At the PBEsol level, the band of the antisymmetric N-H stretch of weakly hydrogen-bonded NH2 bonded to Si (one mode per cell) at the reacting site after the step N-H* + SiMe3(NMe2) → N-SiMe3* + HNMe2 on NH2/H-terminated Si(100)-(2×1) (one of each per dimer, all NH2 on the same side of the dimer row) (cell covering 1.2 square nanometres) (remark: not checked against measurements; the product may have lower forms) shows an infrared intensity (per cell, field normal to the surface) of 5.2 km/mol.
According to rev-vdW-DF2, the band of the bend of OH bonded to Si (mixed with the motion of the slab's own bonds; the 2nd highest in wavenumber of 3 such; one mode per cell) at the reacting site before the step Hf-O-H* + ZrCl4 → Hf-O-ZrCl3* + HCl (earlier: HfCl4 binds at O-H and loses Cl as HCl, then H2O replaces the grafted group's Cl with OH, releasing HCl (three times)) on α-cristobalite SiO2(101) with 4.9 single silanols per nm² (1.6 nm² cell) (remark: not checked against measurements) has an infrared intensity (per cell, field normal to the surface) of 3.4 km/mol.